| Formula | Functional | Remark | Base-10 logarithm of the forward reaction rate constant in s⁻¹ at 200 °C | Base-10 logarithm of the forward reaction rate constant in s⁻¹ at 300 °C | Base-10 logarithm of the forward reaction rate constant in s⁻¹ at 400 °C | log₁₀(k_−1/s⁻¹), reverse step, per site with θ = 1 for each reacting adsorbate, T = 300 °C |
|---|---|---|---|---|---|---|
| dissociation of adsorbed CH₃CHCH into CH₂CHCH* and H* on Al-terminated RuAl(100) | harmonic transition-state theory on rev-vdW-DF2 | this method missed its lab check on barriers | -1.4 | 0.8 | 2.4 | 2.4 |
| surface dissociation step CH₃CH(CH₃)NCH* + * → CH₃CH(CH₂)NCH* + H* on Al/Co-terminated CoAl(110) | harmonic transition-state theory on RPBE//rev-vdW-DF2 | - | 1.9 | 3.7 | 5.0 | 5.0 |